Computed values

DFT-PBEsol gives rhombohedral NaLaZr2O6 in R3 ([1-100] axis strained uniaxially by -2.25%) a mean electron effective mass of 1.34 electron masses.

hybrid DFT (HSE06) gives rhombohedral HgGaSbSe in R3m (remark: doubtful: the gap is so narrow that the bands may be inverted) a mean electron effective mass of 0.03 electron masses.

hybrid DFT (HSE06) gives BaSiO3 in R-3m (+0.75% biaxial strain in the (0001) plane) a mean electron effective mass of 0.40 electron masses.

vdW-DF-C09 gives Rb2CaSe2O8 in R-3m (-2.25% biaxial strain in the (0001) plane) a mean electron effective mass of 0.49 electron masses.

DFT-PBEsol gives monoclinic NaLi2Y3S6 in C2/m (remark: doubtful) a mean electron effective mass of 0.47 electron masses.

DFT (r2SCAN) predicts that wolframite InTaO4 ((001) biaxial strain, ε = +1%) has a mean electron effective mass of 1.03 electron masses.

DFT-PBEsol predicts that orthorhombic Li2HgSiS2Se2 in Fmm2 has a mean electron effective mass of 0.20 electron masses.

DFT (r2SCAN) gives SrSnS2 in R-3m a mean electron effective mass of 0.29 electron masses.

HSE06+D3(BJ) gives triclinic C3H6N8O6 in P-1 (pressure: 2 GPa) a mean electron effective mass of 6.27 electron masses.

r²SCAN+D3(BJ) gives Bi2Te2ICl in P3m1 a mean electron effective mass of 0.26 electron masses.

DFT (r2SCAN) predicts that triclinic Mg3ZnPb2S4Se2 in P1 has a mean electron effective mass of 0.60 electron masses.

DFT (LDA) gives orthorhombic ScHSSe in Cmc2_1 ((010) biaxial strain, ε = +1%) a mean electron effective mass of 1.01 electron masses.